Calculated properties

ordered Mg$_{0.5}$Cd$_{0.5}$Te in Pmn2$_1$, no. 31, neutral Mg$_\text{Cd}$, 32-atom cell by EV93 → theoretical widest DOS gap near the Fermi level E$_F$ 2.122 eV, theoretical HOMO-LUMO gap 2.122 eV
Al4 Ga4 N7 P1 in Cm, no. 8, neutral V$_\text{Ga}$ (site 2 of 4), 32-atom cell by DFT (PBEsol) (remark: doubtful: the moment doesn't fit the electron count, so bands are partly filled on this k-mesh) → theoretical widest DOS gap near the Fermi level E$_F$ 0.479 eV, theoretical HOMO-LUMO gap 0.000 eV
Tl2CrFeF6 in I4/mmm by MN15 → theoretical widest DOS gap near the Fermi level E$_F$ 4.634 eV, theoretical HOMO-LUMO gap 4.634 eV, maximum site-projected spin moment 3.763 μB
beryllium diphosphide (BeP$_2$) in C2/c, no. 15, Rh$_\text{P}$ (site 1 of 5), 1 in 16 by r2SCAN meta-GGA → theoretical widest DOS gap near the Fermi level E$_F$ 0.887 eV, theoretical HOMO-LUMO gap 0.887 eV